Calculated properties

r2SCAN-D4//ωB97X-D3(BJ) run on gas-phase protolysis Ti(CH3)2Cp2 + HI → Ti(CH3)2CpI + CpH (remark: the same calculation in ωB97M-V missed its lab check on transition metals' reaction enthalpies) finished: reaction enthalpy at 298 K = -18.7 kJ/mol
CCSD(T)//ωB97X-D3(BJ) run on vapor-phase ligand metathesis of IrHF5 with BH3 giving IrH2F4 and BH2F (remark: not checked against measurements; a species has a lower, rearranged form; strong spin-orbit coupling is left out) finished: reaction enthalpy at 298 K = -310.1 kJ/mol